compound, symmetry, system, method, remark, result, expt.
trigonal SnSSe, No. 156, "Cl dopant on a S site (ClS) (site 3 of 3), 1 out of 12", PBE+D3(BJ), -, lattice constant a 3.761 Å; lattice parameter c 17.83 Å; average distance from the dopant site to its 3 nearest neighbors 2.783 Å; volumetric strain based on volume per atom 0.642 %, -
(11-20)-oriented rhombohedral CdZnO2 surface, No. 160, 5.0 Å thick film, DFT-PBE, -, ionization potential (IP) 5.67 eV, -
(100)-oriented orthorhombic Ti8CN3 surface, No. 65, 10.4 Å thick film, PET-OMat-S (machine-learned potential), -, surface energy 2.13 J/m^2, -
CuAl2-type Zr2Rh, -, "Fe dopant on a Rh site (FeRh), 1 out of 8", DFT-r2SCAN, -, electronic density of states near the Fermi level (within about 0.4 eV) 1.125 states/eV per atom, -
monoclinic Ti4MoN5, No. 12, "neutral N vacancy (VN) (next to 2 Mo and 4 Ti), 30-atom host supercell, chemical potentials taken from the elemental phases", MACE-MPA-0 (machine-learned potential), -, formation enthalpy 1.58 eV, -
Hg6SeTe5, Cm, "(010) surface, 6.8 Å film", DFT-PBEsol, -, electron affinity (EA) 4.22 eV, -
(100)-oriented monoclinic Hf4AgIn surface, No. 12, 5.8 Å thick film, rSCAN, -, work function φ 3.93 eV, -
monoclinic Ba2BiPbO6, No. 12, -, DFT-PBE, -, electronic density of states near the Fermi level (within about 0.4 eV) 0.110 states/eV per atom; formation energy referenced to the C2/m phases of BaBiO3 and BaPbO3 -6.653 meV atom⁻¹, -
(100)-oriented monoclinic PtPdSi surface, No. 12, 6.5 Å thick film, DFT-r2SCAN, doubtful: it includes the strain energy of another functional's geometry, surface energy 1.22 J/m^2, -
tetragonal niobium(IV) oxide (NbO2), No. 88, "neutral O vacancy (VO) (site 1 of 2), supercell of 24 atoms, under oxygen-rich conditions", DFT-PBE, -, formation enthalpy 5.72 eV, -
orthorhombic NiCuAl, No. 44, -, DFT-PBE, -, "speed of sound (shear waves, polycrystal) 2.602 km/s; elastic Debye temperature θD 378.9 K", -
(001)-oriented B1 vanadium(IV) carbide surface, -, 18.8 Å thick film, DFT-PBE, -, computed band gap 0.00 eV, "bulk VC (NaCl type, Fm-3m): band gap = 0 eV (a metal, no gap)"
rhombohedral yttrium monoaluminate (YAlO3), No. 167, "(11-20) facet, 7.9 Å thick film", DFT-PBEsol, -, avg. NN distance rNN 1.930 Å; film thickness measured between the outermost atomic centers 7.138 Å; closest atom–atom distance 1.824 Å, -
ThCd3, P63/mmc, "(0001) surface, 7.3 Å film", DFT-r2SCAN, -, surface energy 1.03 J/m^2, -
(010)-oriented orthorhombic BiVN2F2 surface, No. 65, 15.1 Å thick film, DFT-PBE, -, work function φ 4.91 eV, -
cubic GeNiSi, No. 216, -, DFT (LDA), doubtful: it includes the strain energy of another functional's geometry, formation energy from the elements -0.31 eV/atom, -
(110)-oriented tetragonal Ti2HfCN2 surface, No. 139, 8.8 Å thick film, PW91, -, computed band gap 0.00 eV, -
GeSc2SeTe3, Imm2, -, DFT-HSE06, -, computed smallest valence-to-conduction band gap at the same k-point 1.073 eV, -
orthorhombic Ge2TeSe, No. 26, -, PBE0@PBE, -, computed smallest valence-to-conduction band gap at the same k-point 1.424 eV, -
(100)-oriented rutile hafnium(IV) oxide surface, -, 7.2 Å thick film, DFT-PBE, -, ionization potential (IP) 7.42 eV, -
(001)-oriented tetragonal Zr2N surface, No. 136, 8.2 Å thick film, vdW-DF-cx, doubtful: it includes the strain energy of another functional's geometry, surface energy 2.58 J/m^2, -
tetragonal titanium disulphide (TiS2), No. 122, "(110) facet, 9.6 Å thick film", revPBE, doubtful: it includes the strain energy of another functional's geometry, surface energy -0.04 J/m^2, -
rhombohedral Sr2Pt3O8, No. 166, -, SevenNet-0 (machine-learned potential), -, cell volume per atom 14.7 Å³ per atom, -
orthorhombic AlGaSb2, No. 21, -, SevenNet-0 (machine-learned potential), -, formation energy from the elements 0.06 eV/atom, -
epsilon-gallium monotelluride, No. 187, "free-standing 2D crystal, 3-layer", DFT (LDA), -, ionization potential (IP) 4.81 eV, GaTe (C2/m): ionisation energy = 4.95 eV
CuZnO2, P-4m2, -, DFT-r2SCAN, -, electronic density of states near the Fermi level (within about 0.4 eV) 0.475 states/eV per atom; spin polarization near the Fermi level -82.25 %; highest spin magnetic moment among all atomic sites 0.616 μ_B, -
SnGeBi4Te8, C2/m, "sheet, 1 layer", SevenNet-0 (machine-learned potential), doubtful: it includes the strain energy of another functional's geometry, formation energy from the elements -0.26 eV/atom, -
rhombohedral CdSnS3, No. 155, "Sb dopant on a Sn site (SbSn), 1 out of 6", DFT-PBE, -, electronic density of states near the Fermi level (within about 0.4 eV) 0.103 states/eV per atom, -
(100)-oriented alpha-PbO2-type titanium(IV) oxide surface, -, 11.3 Å thick film, WC, -, electron affinity (EA) 5.26 eV, TiO2 (phase not stated): electron affinity = 4.1 eV (from conduction band minimum versus vacuum)
(100)-oriented rutile-type silicon(IV) oxide surface, -, 6.4 Å thick film, HSE06@PBE, -, ionization potential (IP) 10.09 eV, SiO2 (amorphous): ionisation energy = 9.4 eV
monoclinic Sb4SeS5, No. 8, -, PET-OMAD-S (machine-learned potential), doubtful: it includes the strain energy of another functional's geometry, formation energy from the elements -0.25 eV/atom, -
tetragonal Al3PAs2, No. 119, -, DFT-PBE, doubtful, average electron effective mass 0.33 m0, -